compound; space group; functional; remark; enthalpy of formation [eV atom⁻¹]
CaZnTeO5; C2/c; BEEF-vdW; doubtful: it includes the strain energy of another functional's geometry; -1.8
SrAgBi; F-43m; DFT (r2SCAN); -; -0.7